DFT results

1. MgCdGe$_2$As$_4$ (P222$_1$), m/n superlattice, m = 2, n = 2: GGA-PBE formation energy from the elements -0.18 eV/atom
2. WSiGe (P4/mmm), m/n superlattice, m = 1, n = 1: r2SCAN meta-GGA (remark: doubtful: it includes the strain energy of another functional's geometry) formation energy from the elements -0.06 eV/atom
3. ordered Cd$_{0.5}$Hg$_{0.5}$S (Pmn2$_1$): GGA-PBE (remark: doubtful: it includes the strain energy of another functional's geometry) formation energy from the elements -0.41 eV/atom
4. Mn$_3$Fe$_3$Ge$_2$ (P$\bar{6}$m2): GGA-PBEsol formation energy from the elements -0.11 eV/atom